Computed values

pyrochlore lanthanum hafnate (Fd-3m) by r²SCAN+D3(BJ) → lowest optical phonon at the zone centre (negative if imaginary) 55.25 cm⁻¹, mean electronic relative permittivity 4.307, long-wavelength refractive index (mean over directions) 2.075, birefringence (extraordinary less ordinary index) 0.000
ZnHgMg₂Te₄ (Pmm2) by r²SCAN+D3(BJ) (remark: without LO-TO splitting) → top optical phonon 269 cm-1
MnSrF₆ (R-3m) by N12 → volume 12.3 Å³/atom
YScO₂ (R-3m) by MACE-MPA-0 (machine-learned potential) → energy of formation -2.90 eV/atom
FeLiF₆ (P312) by GAM (remark: without LO-TO splitting) → top optical phonon 595 cm-1
Na2LiRhH6 (Fm-3m) by vdW-DF3-opt1 → bulk modulus 43 GPa
Ni₃FeZr₈ (P422) by PBEsol → longitudinal speed of sound in a polycrystal 4.662 km/s, transverse speed of sound in a polycrystal 1.872 km/s, elastic Debye temperature 242.1 K
GaZn₃La (I4mm) by r2SCAN → volume 19.4 Å³/atom